Within scalar-relativistic CCSD(T), the I–Re pair (neutral atoms, isolated) (lowest electronic state found, head-on collision, vs. center-of-mass energy) (remark: not checked against measurements) is found to have an internuclear separation at closest approach for E = 300 eV of 1.016 Å, an internuclear separation at closest approach for E = 1000 eV of 0.757 Å and an internuclear separation at closest approach for E = 3000 eV of 0.558 Å.

the Mg–Cr pair (neutral atoms, isolated) (lowest electronic state found, head-on collision, vs. center-of-mass energy) was studied in scalar-relativistic PBE0 (remark: not checked against measurements), where its internuclear separation at closest approach for E = 1000 eV equals 0.4222 Å and its internuclear separation at closest approach for E = 3000 eV equals 0.2726 Å.

Within scalar-relativistic PBE0, the He–Ni pair (neutral atoms, isolated) (lowest electronic state found, head-on collision, vs. center-of-mass energy) (remark: not checked against measurements) is found to have an internuclear separation at closest approach for E = 1000 eV of 0.2213 Å and an internuclear separation at closest approach for E = 3000 eV of 0.1218 Å.

the Br–Tc pair (neutral atoms, isolated) (lowest electronic state found, head-on collision, vs. center-of-mass energy) was studied in scalar-relativistic Hartree-Fock (remark: not checked against measurements), where its internuclear separation at closest approach for E = 1 eV equals 1.962 Å, its internuclear separation at closest approach for E = 3 eV equals 1.869 Å, its internuclear separation at closest approach for E = 10 eV equals 1.673 Å, its internuclear separation at closest approach for E = 30 eV equals 1.433 Å, its internuclear separation at closest approach for E = 100 eV equals 1.146 Å and its internuclear separation at closest approach for E = 300 eV equals 0.892 Å.

the Be–Ga pair (neutral atoms, isolated) (lowest electronic state found, head-on collision, vs. center-of-mass energy) was studied in scalar-relativistic CCSD(T) (remark: not checked against measurements), where its internuclear separation at closest approach for E = 1 eV equals 1.806 Å, its internuclear separation at closest approach for E = 3 eV equals 1.581 Å, its internuclear separation at closest approach for E = 10 eV equals 1.269 Å, its internuclear separation at closest approach for E = 30 eV equals 0.968 Å, its internuclear separation at closest approach for E = 100 eV equals 0.692 Å and its internuclear separation at closest approach for E = 300 eV equals 0.4927 Å.

an isolated pair of neutral Tc and Lu atoms (lowest electronic state found, head-on collision, by centre-of-mass energy) was studied in scalar-relativistic LDA (remark: not checked against measurements), where its internuclear separation at closest approach for E = 1 eV equals 1.677 Å, its internuclear separation at closest approach for E = 3 eV equals 1.623 Å, its internuclear separation at closest approach for E = 10 eV equals 1.507 Å, its internuclear separation at closest approach for E = 30 eV equals 1.348 Å, its internuclear separation at closest approach for E = 100 eV equals 1.131 Å and its internuclear separation at closest approach for E = 300 eV equals 0.923 Å.

an isolated pair of neutral Mg and Si atoms (lowest electronic state found, head-on collision, by centre-of-mass energy) was studied in scalar-relativistic Hartree-Fock (remark: not checked against measurements), where its internuclear separation at closest approach for E = 1000 eV equals 0.3665 Å and its internuclear separation at closest approach for E = 3000 eV equals 0.2253 Å.

an isolated pair of neutral B and P atoms (lowest electronic state found, head-on collision, by centre-of-mass energy) was studied in scalar-relativistic Hartree-Fock (remark: not checked against measurements), where its internuclear separation at closest approach for E = 1 eV equals 1.399 Å, its internuclear separation at closest approach for E = 3 eV equals 1.328 Å, its internuclear separation at closest approach for E = 10 eV equals 1.166 Å, its internuclear separation at closest approach for E = 30 eV equals 0.951 Å, its internuclear separation at closest approach for E = 100 eV equals 0.663 Å and its internuclear separation at closest approach for E = 300 eV equals 0.4542 Å.

Within scalar-relativistic ωB97M-V, the Zn–Os pair (neutral atoms, isolated) (lowest electronic state found, head-on collision, vs. center-of-mass energy) (remark: not checked against measurements; lacks spin-orbit coupling, which matters here) is found to have an internuclear separation at closest approach for E = 1 eV of 2.060 Å, an internuclear separation at closest approach for E = 3 eV of 1.886 Å, an internuclear separation at closest approach for E = 10 eV of 1.634 Å, an internuclear separation at closest approach for E = 30 eV of 1.381 Å and an internuclear separation at closest approach for E = 100 eV of 1.107 Å.

the In–Cs pair (neutral atoms, isolated) (lowest electronic state found, head-on collision, vs. center-of-mass energy) was studied in scalar-relativistic r2SCAN (remark: not checked against measurements), where its internuclear separation at closest approach for E = 1 eV equals 2.502 Å, its internuclear separation at closest approach for E = 3 eV equals 2.271 Å, its internuclear separation at closest approach for E = 10 eV equals 1.940 Å, its internuclear separation at closest approach for E = 30 eV equals 1.617 Å, its internuclear separation at closest approach for E = 100 eV equals 1.275 Å and its internuclear separation at closest approach for E = 300 eV equals 1.006 Å.

an isolated pair of neutral O and Au atoms (lowest electronic state found, head-on collision, by centre-of-mass energy) was studied in scalar-relativistic LDA (remark: not checked against measurements), where its internuclear separation at closest approach for E = 1000 eV equals 0.4931 Å and its internuclear separation at closest approach for E = 3000 eV equals 0.3335 Å.

Within scalar-relativistic CCSD(T), the K–Rb pair (neutral atoms, isolated) (lowest electronic state found, head-on collision, vs. center-of-mass energy) (remark: not checked against measurements) is found to have an internuclear separation at closest approach for E = 1 eV of 2.535 Å, an internuclear separation at closest approach for E = 3 eV of 2.198 Å, an internuclear separation at closest approach for E = 10 eV of 1.822 Å, an internuclear separation at closest approach for E = 30 eV of 1.475 Å, an internuclear separation at closest approach for E = 100 eV of 1.103 Å and an internuclear separation at closest approach for E = 300 eV of 0.813 Å.

Within scalar-relativistic LDA, the Al–Ar pair (neutral atoms, isolated) (lowest electronic state found, head-on collision, vs. center-of-mass energy) (remark: not checked against measurements) is found to have an internuclear separation at closest approach for E = 1 eV of 2.107 Å, an internuclear separation at closest approach for E = 3 eV of 1.818 Å, an internuclear separation at closest approach for E = 10 eV of 1.505 Å, an internuclear separation at closest approach for E = 30 eV of 1.232 Å, an internuclear separation at closest approach for E = 100 eV of 0.913 Å and an internuclear separation at closest approach for E = 300 eV of 0.633 Å.

Within scalar-relativistic CCSD(T), the Mn–W pair (neutral atoms, isolated) (lowest electronic state found, head-on collision, vs. center-of-mass energy) (remark: not checked against measurements; lacks spin-orbit coupling, which matters here) is found to have an internuclear separation at closest approach for E = 1 eV of 1.684 Å, an internuclear separation at closest approach for E = 30 eV of 1.246 Å and an internuclear separation at closest approach for E = 100 eV of 1.036 Å.

Within scalar-relativistic Hartree-Fock, the H–Ne pair (neutral atoms, isolated) (lowest electronic state found, head-on collision, vs. center-of-mass energy) (remark: not checked against measurements) is found to have an internuclear separation at closest approach for E = 1000 eV of 0.0887 Å.

an isolated pair of neutral Te and Hg atoms (lowest electronic state found, head-on collision, by centre-of-mass energy) was studied in scalar-relativistic r2SCAN (remark: not checked against measurements), where its internuclear separation at closest approach for E = 1000 eV equals 0.776 Å and its internuclear separation at closest approach for E = 3000 eV equals 0.570 Å.

Within scalar-relativistic CCSD(T), the S–Tl pair (neutral atoms, isolated) (lowest electronic state found, head-on collision, vs. center-of-mass energy) (remark: not checked against measurements) is found to have an internuclear separation at closest approach for E = 300 eV of 0.849 Å and an internuclear separation at closest approach for E = 1000 eV of 0.610 Å.

the Ru–I pair (neutral atoms, isolated) (lowest electronic state found, head-on collision, vs. center-of-mass energy) was studied in scalar-relativistic ωB97M-V (remark: not checked against measurements), where its internuclear separation at closest approach for E = 1000 eV equals 0.715 Å and its internuclear separation at closest approach for E = 3000 eV equals 0.515 Å.

the P–Zn pair (neutral atoms, isolated) (lowest electronic state found, head-on collision, vs. center-of-mass energy) was studied in scalar-relativistic r2SCAN (remark: not checked against measurements), where its internuclear separation at closest approach for E = 1000 eV equals 0.4773 Å and its internuclear separation at closest approach for E = 3000 eV equals 0.3188 Å.

the Ga–Rh pair (neutral atoms, isolated) (lowest electronic state found, head-on collision, vs. center-of-mass energy) was studied in scalar-relativistic Hartree-Fock (remark: not checked against measurements), where its internuclear separation at closest approach for E = 3 eV equals 1.826 Å, its internuclear separation at closest approach for E = 10 eV equals 1.595 Å, its internuclear separation at closest approach for E = 30 eV equals 1.361 Å, its internuclear separation at closest approach for E = 100 eV equals 1.095 Å, its internuclear separation at closest approach for E = 300 eV equals 0.850 Å and its internuclear separation at closest approach for E = 1000 eV equals 0.618 Å.

an isolated pair of neutral H and Pt atoms (lowest electronic state found, head-on collision, by centre-of-mass energy) was studied in scalar-relativistic CCSD(T) (remark: not checked against measurements), where its internuclear separation at closest approach for E = 300 eV equals 0.3741 Å, its internuclear separation at closest approach for E = 1000 eV equals 0.225 Å and its internuclear separation at closest approach for E = 3000 eV equals 0.1313 Å.

Within scalar-relativistic ωB97M-V, an isolated pair of neutral I and Pt atoms (lowest electronic state found, head-on collision, by centre-of-mass energy) (remark: not checked against measurements) is found to have an internuclear separation at closest approach for E = 300 eV of 1.025 Å, an internuclear separation at closest approach for E = 1000 eV of 0.769 Å and an internuclear separation at closest approach for E = 3000 eV of 0.566 Å.

Within scalar-relativistic PBE0, the Si–Os pair (neutral atoms, isolated) (lowest electronic state found, head-on collision, vs. center-of-mass energy) (remark: not checked against measurements; lacks spin-orbit coupling, which matters here) is found to have an internuclear separation at closest approach for E = 1 eV of 1.656 Å, an internuclear separation at closest approach for E = 3 eV of 1.601 Å, an internuclear separation at closest approach for E = 10 eV of 1.470 Å, an internuclear separation at closest approach for E = 30 eV of 1.282 Å and an internuclear separation at closest approach for E = 100 eV of 1.030 Å.

Within scalar-relativistic ωB97M-V, the Hf–W pair (neutral atoms, isolated) (lowest electronic state found, head-on collision, vs. center-of-mass energy) (remark: not checked against measurements) is found to have an internuclear separation at closest approach for E = 300 eV of 0.970 Å, an internuclear separation at closest approach for E = 1000 eV of 0.751 Å and an internuclear separation at closest approach for E = 3000 eV of 0.573 Å.